r2SCAN run on amorphous Pd80Si20 (remark: not checked against measurements; a learned potential made the glass) finished: density = 10.20 g/cm³, rough bulk modulus = 170 GPa
PBEsol run on HfO2 (Pca21, #29), Pd_i migration, path: the lowest for long-range travel along one line, charge 0 (remark: not checked against measurements) finished: diffusion barrier = 0.79 eV, activation volume for migration (positive when the barrier increases with pressure) = 2.9 Å^3, dE_m/dε for in-plane biaxial strain, (001) plane (ε > 0 in tension) = -135 meV/%, dE_m/dε (uniaxial stress ∥ [100], tensile ε > 0) = -74 meV/%
RPBE at r2SCAN's lattice run on bixbyite In2O3, complex formed by C replacing O and C replacing O (CO–CO), defect charge +4, C1 point symmetry (remark: further local modes may be missing) finished: mean separation of 2 neighboring oxygen atoms from the defect's carbon atom closest to oxygen = 1.346 Å, C-C bond distance at the defect site = 1.387 Å
r2SCAN-D4//ωB97X-D3(BJ) run on gaseous SiMe(OMe)2, name: dimethoxo(methyl)silicon (remark: not checked against measurements) finished: VIE = 7.42 eV, adiabatic ionization energy (AIE) = 6.05 eV, EA_v = 0.30 eV, electron affinity (adiabatic) = 0.95 eV, vertical electron detachment energy of the anion = 1.69 eV
r2SCAN+rVV10 run on AlN (wurtzite), Sc content 8.33% of cation sites, (0001)-oriented film at +1% biaxial strain, single Al44Sc4N48 special quasirandom structure (remark: not checked against measurements) finished: κ⊥ (static, perpendicular to c, fixed strain) = 8.34, εzz (static, z ∥ c) at constant strain = 10.29
r2SCAN+rVV10//rev-vdW-DF2 run on SiH2F* → SiH2* + F* on Ru(0001) (remark: the same calculation in rev-vdW-DF2 missed its lab check) finished: Ea from the adsorbed reactant = 1.59 eV
LC-ωPBE-D3(BJ)/SMD//B3LYP-D4 run on the aqueous cleavage of the Si-O bond of Si(OH)2F-OSiH3 (a cluster model of SiO2) by acid hydrolysis with H3O⁺, no further explicit waters, etchant at 1 mol/L, associative path (remark: this method missed its lab check; with so few waters the separated reactants lie too high, so the etchant seems too reactive) finished: effective activation Gibbs energy at 25 °C (maximum rise above the lowest preceding minimum, reactants included) = 84.7 kJ/mol, lg(k/s⁻¹) per bond from Eyring theory at 25 °C and c(etchant) = 1 mol/L = -2.0
r2SCAN+rVV10 on rev-vdW-DF2 geometries run on TiO2 (anatase, (101) surface, no adsorbates), ordered monolayer of the carboxylic acid C13H10O2 (R-COOH → RCOO* + H*, R = biphenyl-4-yl, H* on a surface anion), 2.58 molecules/nm², 1 per cell (remark: not checked against measurements) finished: average reaction energy per adsorbate (uncoated surface and gas as reference, negative = favourable) = -2.03 eV